Computed values

We ran r2SCAN+U+rVV10 on MnSb2F12 (P-1, No. 2) and found that its absolute local spin moment on Mn including SOC is 4.28 μ_B.

When FePd5Zn2 (Pbam, No. 55) is calculated with r²SCAN, the shortest Fe–Pd bond length is 2.49 Å and the shortest Pd–Zn bond length is 2.60 Å.

We ran r2SCAN+rVV10 on Hg3Te2Cl2 (I213) and found that its compression modulus is 25 GPa.

We ran r²SCAN on Pd3Al2 (I4/mmm) and found that its G is 53.8 GPa, its Young's modulus E is 146 GPa, its Poisson's ratio (μ) is 0.36, its D_calc is 8.67 g/cm3, its inverse volume compressibility is 169 GPa and its universal anisotropy is 2.6.

When Ce2In5Cl12 (C2/m) is calculated with r2SCAN+U, the energy above the convex hull is 53 meV/atom and the D_calc is 3.82 g/cm3.

We ran r2SCAN+rVV10 on KCuPuBr5 (C2/c, No. 15) and found that its local magnetic moment on Cu is -0.04 μ_B and its local magnetic moment on Pu is 4.84 μ_B.

We ran r²SCAN on AlHf4N2S (P-6m2, No. 187) and found that its absorptive part of the interband relative permittivity at 0.5 eV is 51, its absorptive part of the interband relative permittivity at 0.75 eV is 38, its absorptive part of the interband relative permittivity at 1 eV is 32, its absorptive part of the interband relative permittivity at 1.25 eV is 32, its absorptive part of the interband relative permittivity at 1.5 eV is 21 and its absorptive part of the interband relative permittivity at 2 eV is 18.

When Rb3U3GeSe8 (R-3m, No. 166) is calculated with r2SCAN+rVV10, the main component Vzz of the EFG tensor at Rb is -4.81 ×10²¹ V/m², the EFG asymmetry (Rb) is 0.56, the magnitude of the Rb quadrupole coupling constant is 15.5 MHz, the highest NQR transition frequency for Rb is 8.16 MHz, the main component Vzz of the EFG tensor at Ge is -2.27 ×10²¹ V/m² and the EFG asymmetry (Ge) is 0.00.

When Rh4AsP (P4/mmm) is calculated with r²SCAN, the absorptive part of the interband relative permittivity at 3 eV is 8.2 and the absorptive part of the interband relative permittivity at 5 eV is 11.

We ran r²SCAN on BiU2N2 (I4/mmm, No. 139) and found that its absorptive part of the interband relative permittivity at 3 eV is 11 and its absorptive part of the interband relative permittivity at 5 eV is 7.2.

We ran r²SCAN on La2Au3Al4Sb (P-4m2, No. 115) and found that its per-atom electron population of the occupied Al(3p) states is 2.2, its occupied Al 3p band center relative to the Fermi level is -3.33 eV, its per-atom electron population of the occupied Sb(5s) states is 1.5, its occupied Sb 5s band center relative to the Fermi level is -10.18 eV, its per-atom electron population of the occupied Sb(5p) states is 3.4 and its occupied Sb 5p band center relative to the Fermi level is -4.29 eV.

We ran HSE on Na3P3O9·6H2O (P-1, No. 2) and found that its computed energy band gap is 7.1 eV.